Computed values

Compound & Space group & Case & Method & Remark & Result \\
\hline
zinc-blende BP & F-43m & H on P's site, charge -1, 1 unpaired electron, H relaxed off the site, no free-carrier scattering, 1e20 defects/cm³ & PBEsol (partly with r2SCAN force constants) + T-matrix and Boltzmann transport & the same calculation in r2SCAN missed its lab check on dopants that give free carriers; leaves out scattering by the defect's spin or reorientation; from a small supercell, whose images affect the defect strongly & mean inverse phonon lifetime at 1.5 THz from the defect mass difference alone 0.034 ns⁻¹; mean inverse phonon lifetime at 2 THz from the defect mass difference alone 0.11 ns⁻¹; mean inverse phonon lifetime at 3 THz from the defect mass difference alone 0.51 ns⁻¹; mean inverse phonon lifetime at 4 THz from the defect mass difference alone 1.6 ns⁻¹; mean inverse phonon lifetime at 6 THz from the defect mass difference alone 7.9 ns⁻¹; mean inverse phonon lifetime at 8 THz from the defect mass difference alone 28 ns⁻¹ \\
4H-silicon carbide & - & Ru incorporated on the Si sublattice (Ru$_\text{Si}$), 4H, Si(h) site, q = +1, S = 1/2, n$_{def}$ = 1×10²⁰ cm⁻³, no phonon-carrier scattering & r2SCAN + T-matrix and Boltzmann transport & this method missed its lab check on dopants that give free carriers; leaves out scattering by the defect's spin or reorientation; rough, as its electronic state depends on the k-points; sensitive to a small gap between the defect's levels & mean inverse phonon lifetime at 2 THz from the defect mass difference alone 0.59 ns⁻¹; mean inverse phonon lifetime at 3 THz from the defect mass difference alone 4.2 ns⁻¹; mean inverse phonon lifetime at 4 THz from the defect mass difference alone 24 ns⁻¹; mean inverse phonon lifetime at 6 THz from the defect mass difference alone 360 ns⁻¹; mean inverse phonon lifetime at 8 THz from the defect mass difference alone 90 ns⁻¹; mean inverse phonon lifetime at 12 THz from the defect mass difference alone 63 ns⁻¹ \\
ZB gallium arsenide & - & Nb incorporated on the Ga sublattice (Nb$_\text{Ga}$), 1 × 10²⁰ cm⁻³ defects in the +1 charge state, 1 unpaired electron each, excluding scattering by free carriers & r2SCAN + T-matrix and Boltzmann transport & this method missed its lab check on dopants that give free carriers; leaves out scattering by the defect's spin or reorientation; sensitive to a small gap between the defect's levels & mean inverse phonon lifetime at 0.5 THz from the defect mass difference alone 0.0012 ns⁻¹; mean inverse phonon lifetime at 1 THz from the defect mass difference alone 0.026 ns⁻¹; mean inverse phonon lifetime at 1.5 THz from the defect mass difference alone 0.24 ns⁻¹; mean inverse phonon lifetime at 2 THz from the defect mass difference alone 2.3 ns⁻¹; mean inverse phonon lifetime at 3 THz from the defect mass difference alone 3.4 ns⁻¹; mean inverse phonon lifetime at 4 THz from the defect mass difference alone 0.63 ns⁻¹ \\
ZnInGaO4 & R3m & Hf on Zn's site, ordered model, charge +2, no free-carrier scattering, 1e20 defects/cm³ & r2SCAN + T-matrix and Boltzmann transport & this method missed its lab check on dopants that give free carriers; the real, disordered material conducts heat much less well & mean inverse phonon lifetime at 1.5 THz from the defect mass difference alone 3.4 ns⁻¹ \\
wurtzite gallium nitride & - & Re incorporated on the Ga sublattice (Re$_\text{Ga}$), 1 × 10^20 defects per cm^3, each with charge +2 and 2 unpaired electrons, no phonon scattering by free carriers & r2SCAN + T-matrix and Boltzmann transport & this method missed its lab check on dopants that give free carriers; leaves out scattering by the defect's spin or reorientation & mean inverse phonon lifetime at 1 THz from the defect mass difference alone 0.14 ns⁻¹; mean inverse phonon lifetime at 1.5 THz from the defect mass difference alone 0.91 ns⁻¹; mean inverse phonon lifetime at 2 THz from the defect mass difference alone 4.1 ns⁻¹; mean inverse phonon lifetime at 3 THz from the defect mass difference alone 79 ns⁻¹; mean inverse phonon lifetime at 4 THz from the defect mass difference alone 80 ns⁻¹; mean inverse phonon lifetime at 6 THz from the defect mass difference alone 32 ns⁻¹ \\
diamond cubic Si & Fd-3m & Rh on Si's site, neutral, 1 unpaired electron, 1e20 defects/cm³ & PBEsol (partly with r2SCAN force constants) + T-matrix and Boltzmann transport & the same calculation in r2SCAN missed its lab check; leaves out scattering by the defect's spin or reorientation; rough, as its electronic state depends on the k-points & mean inverse phonon lifetime at 1 THz from the defect mass difference alone 0.27 ns⁻¹; mean inverse phonon lifetime at 1.5 THz from the defect mass difference alone 1.9 ns⁻¹; mean inverse phonon lifetime at 2 THz from the defect mass difference alone 11 ns⁻¹; mean inverse phonon lifetime at 3 THz from the defect mass difference alone 170 ns⁻¹; mean inverse phonon lifetime at 4 THz from the defect mass difference alone 54 ns⁻¹; mean inverse phonon lifetime at 6 THz from the defect mass difference alone 46 ns⁻¹ \\
β-Ga2O3 & C2/m & Nb on Ga's site, octahedral Ga site, charge +1, 1 unpaired electron, no free-carrier scattering, 1e20 defects/cm³ & PBEsol (partly with r2SCAN force constants) + T-matrix and Boltzmann transport & the same calculation in r2SCAN missed its lab check on dopants that give free carriers; leaves out scattering by the defect's spin or reorientation & mean inverse phonon lifetime at 1.5 THz from the defect mass difference alone 0.061 ns⁻¹; mean inverse phonon lifetime at 2 THz from the defect mass difference alone 0.26 ns⁻¹; mean inverse phonon lifetime at 3 THz from the defect mass difference alone 1.9 ns⁻¹; mean inverse phonon lifetime at 4 THz from the defect mass difference alone 7.7 ns⁻¹; mean inverse phonon lifetime at 6 THz from the defect mass difference alone 4.3 ns⁻¹ \\
c-indium(III) oxide & - & Ca incorporated on the In sublattice (Ca$_\text{In}$), In site with C2 symmetry, charge state +1, free-carrier scattering neglected, defect concentration 1 × 10²⁰ cm⁻³ & PBEsol (partly with r2SCAN force constants) + T-matrix and Boltzmann transport & the same calculation in r2SCAN missed its lab check on dopants that give free carriers & mean inverse phonon lifetime at 0.5 THz from the defect mass difference alone 0.0071 ns⁻¹; mean inverse phonon lifetime at 1 THz from the defect mass difference alone 0.11 ns⁻¹; mean inverse phonon lifetime at 1.5 THz from the defect mass difference alone 0.52 ns⁻¹; mean inverse phonon lifetime at 2 THz from the defect mass difference alone 1.6 ns⁻¹; mean inverse phonon lifetime at 3 THz from the defect mass difference alone 7.7 ns⁻¹; mean inverse phonon lifetime at 4 THz from the defect mass difference alone 28 ns⁻¹ \\
AlSb & F-43m & P on Al's site, charge +1, 1 unpaired electron, no free-carrier scattering, 1e20 defects/cm³ & r2SCAN + T-matrix and Boltzmann transport & this method missed its lab check on dopants that give free carriers; leaves out scattering by the defect's spin or reorientation & mean inverse phonon lifetime at 0.5 THz from the defect mass difference alone 7.3e-05 ns⁻¹; mean inverse phonon lifetime at 1 THz from the defect mass difference alone 0.0015 ns⁻¹; mean inverse phonon lifetime at 1.5 THz from the defect mass difference alone 0.016 ns⁻¹; mean inverse phonon lifetime at 2 THz from the defect mass difference alone 0.084 ns⁻¹; mean inverse phonon lifetime at 3 THz from the defect mass difference alone 0.090 ns⁻¹ \\
zinc blende ZnSe & - & Sb incorporated on the Se sublattice (Sb$_\text{Se}$), 1E20 defects/cc, defect charge -1, free-carrier scattering off & PBEsol (partly with r2SCAN force constants) + T-matrix and Boltzmann transport & the same calculation in r2SCAN missed its lab check on dopants that give free carriers; the change in the bonds probably reaches beyond the atoms calculated & mean inverse phonon lifetime at 0.5 THz from the defect mass difference alone 0.0087 ns⁻¹; mean inverse phonon lifetime at 1 THz from the defect mass difference alone 0.21 ns⁻¹; mean inverse phonon lifetime at 1.5 THz from the defect mass difference alone 2.8 ns⁻¹; mean inverse phonon lifetime at 2 THz from the defect mass difference alone 5.8 ns⁻¹; mean inverse phonon lifetime at 3 THz from the defect mass difference alone 2.1 ns⁻¹ \\
α-Al2O3 & R-3c & As on O's site, neutral, 1 unpaired electron, 1e20 defects/cm³ & PBEsol (partly with r2SCAN force constants) + T-matrix and Boltzmann transport & the same calculation in r2SCAN missed its lab check; leaves out scattering by the defect's spin or reorientation & mean inverse phonon lifetime at 2 THz from the defect mass difference alone 0.45 ns⁻¹; mean inverse phonon lifetime at 3 THz from the defect mass difference alone 3.2 ns⁻¹; mean inverse phonon lifetime at 4 THz from the defect mass difference alone 19 ns⁻¹; mean inverse phonon lifetime at 6 THz from the defect mass difference alone 120 ns⁻¹; mean inverse phonon lifetime at 8 THz from the defect mass difference alone 63 ns⁻¹; mean inverse phonon lifetime at 12 THz from the defect mass difference alone 31 ns⁻¹ \\